Relaxed structures from a DFT study of the aqueous cleavage of the Si-O bond of SiF3-OSiH3 (a cluster model of SiO2) by H3PO4; 4 further explicit waters

They can include metastable forms and fragments. Learned potentials proposed many of the starting structures.

The reactants' complex (3 F, 14 H, 9 O, 1 P and 2 Si atoms, singlet), relaxed in B3LYP-D4 in a continuum of water:
29
pbc="F F F"
F 1.375 0.093 -2.62
Si 2.03 1.08 -1.559
F 3.323 1.588 -2.369
F 1.213 2.437 -1.426
O 2.631 0.433 -0.238
Si 2.333 -0.529 1.091
O -1.036 2.393 0.732
P -1.232 0.924 0.255
O -2.463 1.072 -0.701
O -1.672 0.121 1.532
O -0.047 0.289 -0.403
O -0.671 -2.219 -1.264
O -2.972 -1.022 -2.124
O 1.094 3.111 1.997
O -1.459 -2.453 1.347
H 1.504 0.186 2.08
H 1.711 -1.801 0.676
H 3.669 -0.795 1.671
H -0.178 2.62 1.233
H -2.694 0.243 -1.256
H -0.278 -1.339 -1.048
H -0.005 -2.708 -1.768
H -1.574 -0.894 1.479
H -3.747 -1.51 -1.803
H -2.195 -1.599 -1.92
H 1.362 2.462 2.669
H 1.856 3.177 1.399
H -0.752 -2.797 1.915
H -1.129 -2.564 0.422

The products' complex (3 F, 14 H, 9 O, 1 P and 2 Si atoms, singlet), relaxed in B3LYP-D4 in a continuum of water:
29
pbc="F F F"
F -2.976 -1.186 0.809
Si -1.851 -0.011 0.875
F -2.965 1.054 1.557
F -0.97 0.026 2.247
O 1.998 0.869 1.223
Si 1.649 1.976 2.42
O 1.034 -2.523 -0.994
P 0.409 -2.146 0.311
O -0.674 -1.082 0.119
O 1.429 -1.657 1.396
O -0.21 -3.464 0.936
O 0.859 -0.707 -2.769
O -1.644 -0.213 -2.978
O 1.016 1.38 -1.212
O -1.61 1.016 -0.43
H 2.754 2.96 2.533
H 1.531 1.217 3.684
H 0.393 2.695 2.106
H 1.725 1.098 0.292
H 0.055 1.377 -0.977
H 1.676 -0.674 1.35
H 0.957 -1.483 -2.095
H 1.074 0.128 -2.237
H -0.589 -3.365 1.828
H -0.151 -0.605 -2.943
H 1.202 2.251 -1.599
H -2.232 -0.984 -2.946
H -2.144 1.825 -0.403
H -1.743 0.227 -2.103

An intermediate (3 F, 14 H, 9 O, 1 P and 2 Si atoms, singlet), relaxed in B3LYP-D4 in a continuum of water:
29
pbc="F F F"
F 0.054 0.113 -2.493
Si 0.692 1.126 -1.271
F 1.325 2.22 -0.107
F 0.833 2.306 -2.385
O 1.879 0.034 -0.959
Si 3.163 -0.085 0.074
O -1.615 2.052 1.723
P -1.41 0.728 0.936
O -2.737 0.058 0.755
O -0.371 -0.103 1.751
O -0.778 1.034 -0.457
O -0.833 -2.28 -1.709
O -3.186 -1.66 -0.962
O 0.505 3.417 2.178
O 0.065 -2.47 0.897
H 2.731 0.041 1.485
H 3.756 -1.426 -0.138
H 4.176 0.954 -0.229
H -0.78 2.601 1.96
H -3.004 -0.903 -0.23
H -0.448 -1.465 -2.108
H -0.725 -2.991 -2.36
H -0.165 -2.484 -0.062
H -3.687 -1.262 -1.697
H -2.265 -1.95 -1.327
H 0.992 3.119 2.962
H 1.011 3.078 1.41
H -0.171 -1.056 1.411
H 0.993 -2.746 0.951

An intermediate (3 F, 14 H, 9 O, 1 P and 2 Si atoms, singlet), relaxed in B3LYP-D4 in a continuum of water:
29
pbc="F F F"
F 0.106 0.182 -2.545
Si 0.716 1.122 -1.266
F 0.864 2.375 -2.294
F 1.286 2.14 -0.008
O 1.922 0.04 -1.003
Si 3.198 -0.099 0.039
O -1.607 2.035 1.692
P -1.402 0.721 0.917
O -2.808 0.145 0.719
O -0.469 -0.192 1.741
O -0.777 0.947 -0.482
O -0.741 -2.273 -1.769
O -3.224 -1.644 -0.94
O 0.453 3.364 2.267
O 0.037 -2.461 0.824
H 2.734 -0.124 1.445
H 3.868 -1.381 -0.281
H 4.155 1.018 -0.151
H -0.767 2.58 1.987
H -2.976 -0.62 -0.013
H -0.384 -1.454 -2.175
H -0.583 -2.986 -2.406
H -0.163 -2.454 -0.147
H -3.741 -1.305 -1.687
H -2.348 -1.925 -1.32
H 0.901 3.057 3.072
H 1.007 3.051 1.522
H -0.229 -1.146 1.354
H 0.97 -2.714 0.906

An intermediate (3 F, 14 H, 9 O, 1 P and 2 Si atoms, singlet), relaxed in B3LYP-D4 in a continuum of water:
29
pbc="F F F"
F 2.151 1.802 1.015
Si 0.612 1.147 1.069
F 0.894 0.394 2.558
F 0.012 2.534 1.813
O -0.996 0.504 0.903
Si -2.428 1.102 1.474
O -0.714 -1.668 -0.389
P 0.85 -1.653 -0.329
O 1.423 -1.981 -1.719
O 1.375 -2.803 0.564
O 1.287 -0.291 0.191
O 0.351 1.98 -0.615
O 0.77 -0.476 -3.618
O 1.163 -2.265 3.038
O -1.266 0.859 -2.353
H -2.411 1.249 2.949
H -2.767 2.402 0.848
H -3.462 0.106 1.1
H -1.05 -0.845 0.11
H 1.162 -1.345 -2.514
H 1.307 -2.636 1.587
H 1.166 2.192 -1.1
H -0.293 1.557 -1.264
H 1.479 0.156 -3.82
H 0.023 0.067 -3.266
H 1.086 -1.286 2.994
H 1.977 -2.441 3.536
H -1.872 1.46 -2.816
H -1.828 0.179 -1.946

An intermediate (3 F, 14 H, 9 O, 1 P and 2 Si atoms, singlet), relaxed in B3LYP-D4 in a continuum of water:
29
pbc="F F F"
F 2.292 1.77 1.034
Si 0.768 1.123 1.052
F 0.935 0.397 2.56
F 0.094 2.493 1.743
O -0.965 0.513 0.891
Si -2.386 1.23 1.495
O -0.72 -1.496 -0.539
P 0.778 -1.64 -0.364
O 1.534 -1.975 -1.679
O 1.184 -2.836 0.555
O 1.34 -0.331 0.241
O 0.488 1.924 -0.635
O 1.154 -0.384 -3.649
O 0.703 -2.301 3.03
O -1.028 0.674 -2.342
H -2.265 1.381 2.956
H -2.614 2.52 0.818
H -3.442 0.257 1.145
H -1.04 -0.364 0.317
H 1.4 -1.33 -2.471
H 0.97 -2.689 1.546
H 1.308 2.14 -1.111
H -0.139 1.485 -1.301
H 1.865 0.272 -3.728
H 0.361 0.122 -3.357
H 0.729 -1.321 2.993
H -0.201 -2.523 3.304
H -1.873 1.05 -2.633
H -1.232 -0.161 -1.871

An intermediate (3 F, 14 H, 9 O, 1 P and 2 Si atoms, singlet), relaxed in B3LYP-D4 in a continuum of water:
29
pbc="F F F"
F -1.581 -1.219 1.849
Si -0.003 -1.181 1.265
F 0.613 -1.38 2.813
F -0.016 -2.848 0.964
O -0.136 0.698 1.581
Si -1.524 1.522 2.108
O -0.7 -0.86 -0.375
P -0.247 -0.552 -1.794
O 1.287 -0.265 -1.777
O -0.588 -1.732 -2.74
O -0.982 0.649 -2.422
O -0.314 -3.955 -1.517
O 1.575 -0.924 0.603
O -0.386 2.92 -1.507
O 1.545 2.258 0.361
H -1.859 1.075 3.472
H -1.115 2.944 2.11
H -2.639 1.314 1.165
H -0.754 1.595 -2.035
H 1.647 -0.488 -0.833
H -0.464 -2.664 -2.306
H -0.178 -3.65 -0.592
H 0.5 -4.428 -1.755
H 1.973 2.941 0.903
H 2.307 -0.901 1.234
H -1.129 3.326 -1.033
H 0.316 2.777 -0.829
H 0.583 1.266 1.147
H 2.268 1.762 -0.06
